Calculated properties

1. BaInTe<sub>2</sub>F (P4/mmm): r²SCAN density of states within about 0.2 eV of the Fermi level 0.300 states/eV per atom, shear modulus (Hill average) 21.57 GPa, Young's modulus (Hill average) 56.03 GPa, elastic constant C11 88.73 GPa, elastic constant C12 27.81 GPa, elastic constant C13 23.26 GPa
2. V<sub>5</sub>Ru<sub>2</sub>Fe intermetallic (I4/mmm), under uniaxial strain of -2% in the [001] direction: PBEsol density of states within about 0.2 eV of the Fermi level 0.863 states/eV per atom, energy relative to the unstrained cell 6.118 meV/atom, uniaxial stress, positive in tension -7.611 GPa
3. ScSbS (P4/nmm): WC density of states within about 0.2 eV of the Fermi level 0.112 states/eV per atom
4. Ba<sub>2</sub>MgAg<sub>3</sub>Sn<sub>4</sub> intermetallic (P-4m2): optB88-vdW density of states within about 0.2 eV of the Fermi level 0.437 states/eV per atom
5. Mg<sub>3</sub>Zn<sub>4</sub>Si<sub>2</sub> (magnesium zinc silicide) (P-62m): r²SCAN density of states within about 0.2 eV of the Fermi level 0.344 states/eV per atom
6. Pd5Ag (C2/m): rMS-RPBEl density of states within about 0.2 eV of the Fermi level 1.645 states/eV per atom
7. Co<sub>3</sub>Pt intermetallic (P-6m2): BEEF-vdW density of states within about 0.2 eV of the Fermi level 0.992 states/eV per atom, mean Fermi velocity 3.162 10⁵ m/s, spin polarisation near the Fermi level -67.33 %, largest spin moment on one atom 1.808 μB
8. Pt (Fm-3m): AM05 density of states within about 0.2 eV of the Fermi level 1.761 states/eV per atom, mean Fermi velocity 4.366 10⁵ m/s, shear modulus (Hill average) 74.69 GPa, Young's modulus (Hill average) 206.5 GPa, elastic constant C11 367.4 GPa, elastic constant C12 255.9 GPa; vs experimental value: shear modulus = 60.9 GPa (annealed), Young's modulus = 170 GPa (polycrystal, wire), C11 = 346.7 GPa (cubic, single crystal), C12 = 250.7 GPa (single crystal, 300 K)
9. Ru<sub>3</sub>Co<sub>2</sub> intermetallic (I4/mmm): r²SCAN-L density of states within about 0.2 eV of the Fermi level 1.308 states/eV per atom, spin polarisation near the Fermi level -9.23 %, largest spin moment on one atom 1.474 μB
10. MnFe<sub>3</sub>PdNi<sub>3</sub> intermetallic (Imm2): r²SCAN density of states within about 0.2 eV of the Fermi level 0.676 states/eV per atom, spin polarisation near the Fermi level -65.68 %, largest spin moment on one atom 3.564 μB
11. 1T-VS2 (P-3m1), -1.5% biaxial strain in the (10-10) plane, other dimensions held: r²SCAN+D3(BJ) density of states within about 0.2 eV of the Fermi level 0.697 states/eV per atom, mean Fermi velocity 3.284 10⁵ m/s, energy relative to the unstrained cell 3.518 meV/atom, mean in-plane stress, positive in tension -2.268 GPa
12. Nb<sub>5</sub>Ta intermetallic (P-62m): HSE12s+SOC density of states within about 0.2 eV of the Fermi level 1.133 states/eV per atom